Relaxed structures from a DFT study of AlHF2 adsorbed on Al/Ru-terminated RuAl(110)

They can include metastable forms and reference structures, such as a clean host or a free molecule. Learned potentials proposed many of the starting structures, and made any amorphous part.

A slab (Al33F2HRu32), relaxed in rev-vdW-DF2 with the first 32 atoms held:
68
Lattice="10.3674 0 0 -3.4558 9.7744 0 0 0 22.5" pbc="T T F"
Ru 0.864 1.222 6
Al 3.456 1.222 6
Ru 6.048 1.222 6
Al 8.639 1.222 6
Al 0 3.665 6
Ru 2.592 3.665 6
Al 5.184 3.665 6
Ru 7.776 3.665 6
Ru -0.864 6.109 6
Al 1.728 6.109 6
Ru 4.32 6.109 6
Al 6.912 6.109 6
Al -1.728 8.553 6
Ru 0.864 8.553 6
Al 3.456 8.553 6
Ru 6.048 8.553 6
Al 0 0 8.116
Ru 2.592 0 8.116
Al 5.184 0 8.116
Ru 7.776 0 8.116
Ru -0.864 2.444 8.116
Al 1.728 2.444 8.116
Ru 4.32 2.444 8.116
Al 6.912 2.444 8.116
Al -1.728 4.887 8.116
Ru 0.864 4.887 8.116
Al 3.456 4.887 8.116
Ru 6.048 4.887 8.116
Ru -2.592 7.331 8.116
Al 0 7.331 8.116
Ru 2.592 7.331 8.116
Al 5.184 7.331 8.116
Ru 0.86 1.221 10.22
Al 3.458 1.225 10.204
Ru 6.042 1.23 10.215
Al 8.633 1.219 10.205
Al 0.002 3.666 10.205
Ru 2.598 3.664 10.21
Al 5.189 3.676 10.217
Ru 7.781 3.663 10.21
Ru -0.858 6.12 10.248
Al 1.727 6.105 10.193
Ru 4.316 6.118 10.208
Al 6.904 6.095 10.171
Ru 0.853 8.54 10.247
Al -1.73 8.555 10.226
Al 3.45 8.567 10.206
Ru 6.04 8.553 10.21
Ru 7.765 0.025 12.301
Ru 9.493 2.43 12.288
Ru 4.335 2.455 12.29
Al 6.899 2.471 12.348
Al -1.689 4.865 12.343
Ru 0.914 4.872 12.277
Al 3.507 4.875 12.345
Ru 6.095 4.94 12.297
Ru 2.608 7.305 12.269
Ru 7.72 7.292 12.295
Al 1.721 9.761 12.35
Al 6.911 9.758 12.33
Ru 2.596 0.065 12.386
Al 1.722 2.448 12.359
Al 5.159 7.36 12.354
Al 0.019 7.31 12.472
H 2.933 0.299 14.012
Al -1.574 8.487 14.332
F -0.183 7.345 14.448
F -2.278 8.711 15.82

A slab (Al33F2HRu32), relaxed in rev-vdW-DF2 with the first 32 atoms held:
68
Lattice="10.3674 0 0 -3.4558 9.7744 0 0 0 22.5" pbc="T T F"
Ru 0.864 1.222 6
Al 3.456 1.222 6
Ru 6.048 1.222 6
Al 8.639 1.222 6
Al 0 3.665 6
Ru 2.592 3.665 6
Al 5.184 3.665 6
Ru 7.776 3.665 6
Ru -0.864 6.109 6
Al 1.728 6.109 6
Ru 4.32 6.109 6
Al 6.912 6.109 6
Al -1.728 8.553 6
Ru 0.864 8.553 6
Al 3.456 8.553 6
Ru 6.048 8.553 6
Al 0 0 8.116
Ru 2.592 0 8.116
Al 5.184 0 8.116
Ru 7.776 0 8.116
Ru -0.864 2.444 8.116
Al 1.728 2.444 8.116
Ru 4.32 2.444 8.116
Al 6.912 2.444 8.116
Al -1.728 4.887 8.116
Ru 0.864 4.887 8.116
Al 3.456 4.887 8.116
Ru 6.048 4.887 8.116
Ru -2.592 7.331 8.116
Al 0 7.331 8.116
Ru 2.592 7.331 8.116
Al 5.184 7.331 8.116
Ru 0.875 1.219 10.214
Al 3.465 1.232 10.217
Ru 6.058 1.221 10.208
Al 8.655 1.223 10.205
Al -0.002 3.657 10.205
Ru 2.586 3.671 10.21
Al 5.171 3.652 10.171
Ru 7.777 3.66 10.21
Ru -0.863 6.105 10.22
Al 1.728 6.113 10.206
Ru 4.328 6.117 10.248
Al 6.914 6.11 10.226
Al 3.45 8.549 10.194
Ru 6.037 8.539 10.248
Al -1.728 8.555 10.203
Ru 0.858 8.56 10.21
Ru 2.599 0.017 12.289
Al 5.157 0.042 12.345
Ru 7.748 0.008 12.267
Ru -0.838 2.443 12.302
Al 1.758 2.44 12.347
Ru 4.353 2.505 12.299
Ru 6.03 4.823 12.291
Ru 0.855 4.872 12.286
Al 3.422 4.915 12.344
Al 8.623 4.883 12.33
Ru 2.561 7.371 12.279
Al 6.903 9.766 12.35
Al 6.946 2.431 12.354
Al 0.006 7.325 12.361
Ru -2.532 7.359 12.388
Al 5.157 7.342 12.474
H -2.408 7.748 14.013
Al 6.802 6.227 14.331
F 5.263 7.16 14.45
F 7.254 5.63 15.814

A slab (Al33F2HRu32), relaxed in rev-vdW-DF2 with the first 32 atoms held:
68
Lattice="10.3674 0 0 -3.4558 9.7744 0 0 0 22.5" pbc="T T F"
Ru 0.864 1.222 6
Al 3.456 1.222 6
Ru 6.048 1.222 6
Al 8.639 1.222 6
Al 0 3.665 6
Ru 2.592 3.665 6
Al 5.184 3.665 6
Ru 7.776 3.665 6
Ru -0.864 6.109 6
Al 1.728 6.109 6
Ru 4.32 6.109 6
Al 6.912 6.109 6
Al -1.728 8.553 6
Ru 0.864 8.553 6
Al 3.456 8.553 6
Ru 6.048 8.553 6
Al 0 0 8.116
Ru 2.592 0 8.116
Al 5.184 0 8.116
Ru 7.776 0 8.116
Ru -0.864 2.444 8.116
Al 1.728 2.444 8.116
Ru 4.32 2.444 8.116
Al 6.912 2.444 8.116
Al -1.728 4.887 8.116
Ru 0.864 4.887 8.116
Al 3.456 4.887 8.116
Ru 6.048 4.887 8.116
Ru -2.592 7.331 8.116
Al 0 7.331 8.116
Ru 2.592 7.331 8.116
Al 5.184 7.331 8.116
Ru 0.874 1.221 10.207
Al 3.472 1.224 10.205
Ru 6.058 1.219 10.215
Al 8.648 1.232 10.217
Al -0.013 3.652 10.171
Ru 2.592 3.66 10.21
Al 5.181 3.657 10.205
Ru 7.769 3.671 10.21
Ru -0.855 6.118 10.248
Al 1.731 6.11 10.226
Ru 4.321 6.105 10.22
Al 6.912 6.113 10.205
Al -1.734 8.549 10.193
Ru 0.853 8.539 10.248
Al 3.456 8.555 10.203
Ru 6.042 8.56 10.21
Ru 2.563 0.005 12.266
Ru 7.78 0.018 12.288
Al 10.338 0.044 12.344
Ru 4.346 2.443 12.302
Al 6.941 2.441 12.348
Ru -0.831 2.506 12.299
Ru 0.845 4.821 12.291
Al 3.439 4.883 12.328
Ru 6.038 4.873 12.286
Al 8.604 4.917 12.344
Ru 7.746 7.373 12.278
Al 1.763 2.429 12.354
Al 5.191 7.327 12.359
Ru 2.652 7.358 12.388
Al 1.716 9.765 12.352
Al -0.024 7.339 12.48
H 2.768 7.749 14.014
Al 1.622 6.223 14.33
F 0.082 7.154 14.456
F 2.079 5.622 15.809

A slab (Al33F2HRu32), relaxed in rev-vdW-DF2 with the first 32 atoms held:
68
Lattice="10.3674 0 0 -3.4558 9.7744 0 0 0 22.5" pbc="T T F"
Ru 0.864 1.222 6
Al 3.456 1.222 6
Ru 6.048 1.222 6
Al 8.639 1.222 6
Al 0 3.665 6
Ru 2.592 3.665 6
Al 5.184 3.665 6
Ru 7.776 3.665 6
Ru -0.864 6.109 6
Al 1.728 6.109 6
Ru 4.32 6.109 6
Al 6.912 6.109 6
Al -1.728 8.553 6
Ru 0.864 8.553 6
Al 3.456 8.553 6
Ru 6.048 8.553 6
Al 0 0 8.116
Ru 2.592 0 8.116
Al 5.184 0 8.116
Ru 7.776 0 8.116
Ru -0.864 2.444 8.116
Al 1.728 2.444 8.116
Ru 4.32 2.444 8.116
Al 6.912 2.444 8.116
Al -1.728 4.887 8.116
Ru 0.864 4.887 8.116
Al 3.456 4.887 8.116
Ru 6.048 4.887 8.116
Ru -2.592 7.331 8.116
Al 0 7.331 8.116
Ru 2.592 7.331 8.116
Al 5.184 7.331 8.116
Ru 0.854 1.225 10.21
Al 3.451 1.221 10.206
Ru 6.039 1.226 10.21
Al 8.632 1.211 10.217
Al -0.003 3.665 10.204
Ru 2.595 3.667 10.22
Al 5.19 3.67 10.205
Ru 7.781 3.657 10.215
Ru -0.856 6.124 10.248
Al 1.727 6.107 10.226
Ru 4.325 6.11 10.21
Al 6.915 6.094 10.206
Ru 0.858 8.543 10.248
Ru 6.051 8.544 10.208
Al -1.727 8.56 10.193
Al 3.463 8.569 10.171
Ru 2.539 0.018 12.278
Al 5.142 0.025 12.344
Al 10.315 0.014 12.345
Al 6.921 2.419 12.348
Ru 9.486 2.434 12.289
Ru 4.327 2.459 12.286
Al 3.452 4.906 12.33
Ru 6.054 4.865 12.302
Ru 2.644 7.372 12.292
Ru 7.757 7.357 12.267
Ru 4.27 9.724 12.299
Al 1.731 2.442 12.359
Ru 0.856 4.825 12.389
Al -1.725 4.902 12.351
Al 5.205 7.304 12.353
Al -0.021 7.355 12.474
H 0.528 4.584 14.014
Al 1.576 6.177 14.333
F 0.187 7.32 14.449
F 2.29 5.959 15.817
